DFT results

α-cristobalite SiO2(101) with 4.9 single silanols per nm², reaction O-Zr(NMe2)3* + H2O + H2O → O-Zr(NMe2)2(OH)* + HNMe2 + H2O (co-reactant's ligand exchange; following O-H* + Zr(NMe2)4 → O-Zr(NMe2)3* + HNMe2; the grafted Zr is bonded to one O and one OH of the surface), 1.63 nm² cell / HSE06-D3(BJ)//r²SCAN+rVV10 (remark: not checked against measurements) / co-adsorption energy of both molecules before reaction, negative if bound: -1.13 eV / ΔE$_{rxn}$ from the separated reactants to the separated products: -0.55 eV / ΔE$_{rxn}$ from the separated reactants to the adsorbed products, prior to desorption: -1.51 eV / combined desorption energy of both gas-phase products: 0.96 eV